First-principles data

According to r2SCAN meta-GGA, the O-site Cl dopant in a-InGaZnO₄ (270 K/ps quench) (O site originally coordinated by two Ga at 1.82 and 1.84 Å and one In at 2.31 Å) (remark: a learned potential made the glass; not checked against measurements; one site in one model; may include the glass's own relaxation; includes a lasting rearrangement of the glass) has an E_c − ε(+/-) of -0.46 eV.